{"compound": "alpha-quartz SiO2", "space_group": "P3221", "system": "(C_Si + Ge_Si) complex, charge +1, spin 1/2, about C1 symmetry, nucleus: Si with 4 O at 1.60 to 1.66 Å, 1.66 Å from the atom with the most spin", "method": "HSE06 hybrid DFT", "remark": "the isotropic part lacks core polarization", "²⁹Si a_iso [MHz]": 39.0, "b(²⁹Si) (A∥ = a + 2b) [MHz]": -0.94}
{"compound": "diamond cubic Si", "system": "point defect Cd_Si, charge -1, spin 1/2, about Cs symmetry, nucleus: Si with 4 Si at 2.34 to 2.36 Å, 6.12 Å from the atom with the most spin", "method": "PBEsol on HSE06 geometries", "remark": "sensitive to the k-mesh; the isotropic part lacks core polarization", "²⁹Si a_iso [MHz]": -6.50, "b(²⁹Si) (A∥ = a + 2b) [MHz]": -2.83}
{"compound": "3C-SiC", "space_group": "F-43m", "system": "B on Si's site, 3C polytype, charge 0, spin 1/2, about C3v symmetry, nucleus: Si with 4 C at 1.86 to 1.90 Å, 1.86 Å from the atom with the most spin, mean of 3 alike", "method": "HSE06 hybrid DFT", "remark": "the isotropic part lacks core polarization", "²⁹Si a_iso [MHz]": 26.8, "b(²⁹Si) (A∥ = a + 2b) [MHz]": 0.68}
{"compound": "beta-Si3N4", "system": "(Si_N + H_i) complex, charge +1, spin 1/2, on the N site with 3 Si at a mean 1.74 Å, about Cs symmetry, nucleus: Si with 1 H at 1.47 Å and 3 Si at 2.19 to 2.36 Å, part of the defect and with the most spin", "method": "PBEsol on HSE06 geometries", "remark": "this charge is never the stable one; the isotropic part lacks core polarization", "²⁹Si a_iso [MHz]": -244, "b(²⁹Si) (A∥ = a + 2b) [MHz]": -53.0}